| compound | space group | system | method | remark | result |
|---|---|---|---|---|---|
| missing O atom near the interface of amorphous ZrO<sub>2</sub> with amorphous SiO<sub>2</sub> | - | z = 4.0 Å into a-ZrO<sub>2</sub> (z = 0 at interface 2), bonding neighbors: 3 Zr | HSE06 hybrid DFT | one site in one model; a nearby site is lower; a lower state of another sort isn't counted; a lower structure may be missing; this method missed its lab check; includes rebonding | vertical level above valence band of amorphous ZrO2 (charge +2 to +1) 4.18 eV; relaxation energy after the vertical transition (charge +2 to +1) 1.19 eV; vertical level above valence band of amorphous ZrO2 (charge +1 to +2) 1.76 eV; relaxation energy after the vertical transition (charge +1 to +2) 1.23 eV; mass-weighted displacement ΔQ between the charge states (+2/+1) 6.1 amu^½ Å |
| a-InGaZnO<sub>4</sub> (6.9 OH/nm²) | - | band of the W-F stretch of F bonded to W (mixed with the W-O stretch of OH bonded to Ga and W; skeletal bend at W bonded to five F and two O; the 3rd highest in wavenumber of 3 such; one mode per cell) at the reacting site before the step O-WF5* + H2O → O-WF4(OH)* + HF (earlier: WF6 binds at O-H and loses F as HF), A<sub>cell</sub> = 1.2 nm² | r²SCAN+rVV10 | such values missed their lab check in r2SCAN+rVV10; one small patch, and a learned potential made the glass | harmonic wavenumber 488 cm-1 |
| the gas-phase protolysis Pt(CH2CHCH2)2 + HI → Pt(CH2CHCH2)I + CH3CHCH2 | - | - | transition-state theory with Eckart tunneling on CCSD(T)//ωB97X-D3(BJ) | the same calculation in ωB97M-V missed its lab check on rates; its basis overbinds saddles with such heavy atoms, so the barrier is probably too low | log10 of the rate constant in cm³ molecule⁻¹ s⁻¹ (100 °C, high-pressure limit) -16.4; log10 of the rate constant in cm³ molecule⁻¹ s⁻¹ (200 °C, high-pressure limit) -15.7; log10 of the rate constant in cm³ molecule⁻¹ s⁻¹ (300 °C, high-pressure limit) -15.2; log10 of the rate constant in cm³ molecule⁻¹ s⁻¹ (400 °C, high-pressure limit) -14.9 |
| aluminum nitride | - | N-site C paired with Al-site Zr, +1 charge state, S = 1/2, near-C3v symmetry | r²SCAN on HSE06 geometries | - | net spin on all the Al atoms 0.02 electrons; net spin on all the C atoms 0.64 electrons; net spin on all the N atoms 0.20 electrons; net spin on all the Zr atoms 0.14 electrons |
| amorphous oxide of In and Ga in the atomic ratio 2:1 | - | In atom (bonded to 6 O at 2.06 to 2.30 Å) (the higher in coupling of 2 such), defect-free quenched configuration #7 | HSE06 on r²SCAN geometries | such values missed their lab check, which had only other elements; a learned potential made the glass | quadrupole coupling C_Q of ¹¹⁵In -190 MHz |
| zinc-blende GaP | F-43m | Mo on Ga's site, charge -1, atom: P with 1 Mo at 2.34 Å and 3 Ga at 2.36 Å, 2.3 Å from the defect | r2SCAN meta-GGA | - | Bader charge of P (ground state) -0.79 e; change in the Bader charge of P (from the perfect crystal) 0.01 e |
| AlH2(iPr-amd) adsorbed on Cu(111) | - | iPr-amd: N,N'-diisopropylacetamidinate | detailed balance with unit sticking on optB88-vdW//rev-vdW-DF2 | the same calculation in rev-vdW-DF2 missed its lab check on binding energies; some starts fell apart, so it may be short-lived | log10 of the desorption rate constant in s⁻¹ (200 °C) -0.8; log10 of the desorption rate constant in s⁻¹ (300 °C) 2.3 |
| hydroxylated (001) surface of monoclinic HfO<sub>2</sub> with 7.6 bridging OH per nm² | - | recoil ejection of O from the surface, 1.06 nm² slab at 0 K, O launched along the outward normal from 0.78 Å below the top atom, 2 bonds to substrate Hf | HSE06 on r²SCAN geometries | not checked against measurements | frozen-atom removal energy (to take neutral O far away with every atom frozen) 9.36 eV |